Computed values

crystal; space group; case; method; result
Li10Sr5Ge4SiO20; I-4; metal: Li; r2SCAN meta-GGA; "reduction limit against Li 1.07 V; capacity for Li of the first step of reduction 374 mAh/g; oxidation limit against Li 3.40 V; capacity for Li of the first step of oxidation 47 mAh/g"
pyrochlore Cd2Ta2O7; -; metal: Li; r2SCAN meta-GGA; "reduction limit against Li 2.22 V; capacity for Li of the first step of reduction 77 mAh/g"
ScNb3O6; P6322; metal: Li; r2SCAN meta-GGA; "reduction limit against Li 1.65 V; capacity for Li of the first step of reduction 96 mAh/g"